Calculated properties

crystal  space group  system  theory  formation enthalpy [eV]
AlB2-type TiB2  P6/mmm  neutral Ti vacancy, Ti-rich  r2SCAN  5.4